Cd3SSeTe [#156], neutral V_Cd defect (next to 3 Se and 1 Te), 24-atom host supercell, chemical potentials taken from the elemental phases
functional: DFT (PBE)
formation energy E_f: 2.70 eV

diamond cubic Si [#227], neutral V_Si defect, 32-atom host supercell, chemical potentials taken from the elemental phases
functional: MACE-MPA-0 (machine-learned potential)
formation energy E_f: 2.56 eV
experimental value: Si (Fd-3m): vacancy formation energy 3.95 eV (single crystal, from unified metal diffusion and crystal growth defect data)

B2 CoFe, neutral V_Fe defect, Fe-rich limit, 32-atom supercell
functional: DFT (PBE)
formation energy E_f: 1.73 eV

Ga2TeSe [#156], neutral Ga_Te defect (site 2 of 2), 32-atom host supercell, chemical potentials taken from the elemental phases
functional: rSCAN
remark: doubtful: it includes the strain energy of another functional's geometry
formation energy E_f: 2.63 eV

Ru4PdNi3Si4 [#6], neutral V_Ru defect (site 1 of 4), 24-atom host supercell, chemical potentials taken from the elemental phases
functional: SevenNet-0 (machine-learned potential)
formation energy E_f: 0.61 eV

W3MoSe8 [#44], neutral V_Se defect (site 2 of 4), 24-atom host supercell, chemical potentials taken from the elemental phases
functional: DFT (r2SCAN)
remark: doubtful: it includes the strain energy of another functional's geometry
formation energy E_f: 3.38 eV

ZrSnS2Te2 [#156], neutral V_Zr defect, 24-atom host supercell, chemical potentials taken from the elemental phases
functional: PET-OMat-S (machine-learned potential)
remark: doubtful: it includes the strain energy of another functional's geometry
formation energy E_f: 4.46 eV

In6PAs5 [#156], neutral V_As defect (site 4 of 5), 36-atom host supercell, chemical potentials taken from the elemental phases
functional: r2SCAN+D3(BJ)-ATM
remark: doubtful: it includes the strain energy of another functional's geometry
formation energy E_f: 3.00 eV

CdZn3O4 [#156], neutral V_Zn defect (site 1 of 3), 32-atom host supercell, chemical potentials taken from the elemental phases
functional: revPBE+D3(BJ)
remark: doubtful: it includes the strain energy of another functional's geometry
formation energy E_f: 5.71 eV

Zr2PdNiSn2 [#160], neutral Pd_Zr defect (10-fold site), 24-atom host supercell, chemical potentials taken from the elemental phases
functional: DFT-LDA
remark: doubtful: it includes the strain energy of another functional's geometry
formation energy E_f: 3.51 eV

Ga4TeSe2S [#156], neutral Te_Ga defect (site 2 of 4), 32-atom host supercell, chemical potentials taken from the elemental phases
functional: PBE+D3(BJ)
remark: doubtful
formation energy E_f: 2.44 eV

SiGe7 [P-43m], neutral H interstitial, 64-atom cell, Ge-rich
functional: DFT (PBEsol)
remark: doubtful: it includes the strain energy of another functional's geometry
formation energy E_f: 0.92 eV

Pt2SSe2Te [#156], neutral S_Se defect (site 1 of 2), 24-atom host supercell, chemical potentials taken from the elemental phases
functional: PET-OMAD-S (machine-learned potential)
remark: doubtful: it includes the strain energy of another functional's geometry
formation energy E_f: 0.08 eV

Zr2GeSiO8 [#82], neutral O_i defect, 24-atom host supercell, chemical potentials taken from the elemental phases
functional: MACE-MPA-0 (machine-learned potential)
formation energy E_f: 2.22 eV

Ge [#166], neutral Ge_i defect, biaxially strained by +2% in the (111) plane, supercell of 32 atoms, pure-element chemical potentials
functional: PET-MAD-S 1.6 (machine-learned potential)
formation energy E_f: 3.31 eV

scheelite-type LuVO4, neutral v_V defect, 24-atom host supercell, chemical potentials taken from the elemental phases
functional: AM05
remark: doubtful: it includes the strain energy of another functional's geometry
formation energy E_f: 15.90 eV

PtPBr [P3m1], neutral Br-on-Pt antisite, 27-atom cell, from the pure elements
functional: optB88-vdW
remark: doubtful: it includes the strain energy of another functional's geometry
formation energy E_f: 1.20 eV

Al2TaNbO8 [#8], neutral V_O defect (site 8 of 8), 36-atom host supercell, chemical potentials taken from the elemental phases
functional: SevenNet-0 (machine-learned potential)
formation energy E_f: 6.00 eV

Sn2Ge5Si [#156], neutral V_Sn defect (next to 4 Ge), 32-atom host supercell, chemical potentials taken from the elemental phases
functional: DFT (PBEsol)
formation energy E_f: 2.02 eV

BaB2S4 [Cc], neutral B vacancy (3-fold site), 28-atom cell, from the pure elements
functional: DFT (PBEsol)
formation energy E_f: 2.69 eV

InGaPSb [#160], neutral V_Sb defect (next to 1 Ga and 3 In), 32-atom host supercell, chemical potentials taken from the elemental phases
functional: DFT (r2SCAN)
remark: doubtful
formation energy E_f: 1.58 eV

SiSn [#156], neutral Si_Sn defect, Si-rich limit, 36-atom supercell
functional: DFT (PBEsol)
remark: doubtful: it includes the strain energy of another functional's geometry
formation energy E_f: 0.54 eV

NbW2CrP2 [#99], neutral Cr_Nb defect, 24-atom host supercell, chemical potentials taken from the elemental phases
functional: DFT (PBE)
formation energy E_f: 0.93 eV

Cs4PBr [#166], neutral V_Cs defect (next to 1 Br, 6 Cs and 3 P), 24-atom host supercell, chemical potentials taken from the elemental phases
functional: DFT (PBE)
formation energy E_f: 0.88 eV

AgCrS2 [R3m], neutral Ag vacancy, 28-atom cell, from the pure elements
functional: DFT (PBEsol)
formation energy E_f: 0.21 eV

Hf3Ge2 [#127], neutral V_Ge defect, Ge-rich limit, 40-atom supercell
functional: DFT (r2SCAN)
formation energy E_f: 3.44 eV

Cd2Zn6S7Se [#156], neutral V_Zn defect (site 3 of 6), 48-atom host supercell, chemical potentials taken from the elemental phases
functional: DFT (PBEsol)
formation energy E_f: 3.96 eV

Y2CoGa8 [P4/mmm], neutral Ga interstitial, 33-atom cell, from the pure elements
functional: SevenNet-0 (machine-learned potential)
remark: doubtful
formation energy E_f: 0.06 eV

MgCd2Zn3O6 [#8], neutral O_i defect, 36-atom host supercell, chemical potentials taken from the elemental phases
functional: DFT (PBE)
formation energy E_f: 0.82 eV

GaAl2Sb3 [P3m1], neutral Ga-on-Al antisite (site 2 of 2), 24-atom cell, from the pure elements
functional: LAK
remark: doubtful: it includes the strain energy of another functional's geometry
formation energy E_f: -0.09 eV

rutile TiO2, neutral H_i defect, Ti-rich limit, 24-atom supercell
functional: PET-OMat-S (machine-learned potential)
formation energy E_f: 0.02 eV

Bi2InSbTe6, neutral V_Te defect (next to 2 Bi and 1 In) in a sheet, 20-atom host supercell, chemical potentials taken from the elemental phases
functional: PET-OMat-S+D3(BJ) (machine-learned potential)
formation energy E_f: 1.17 eV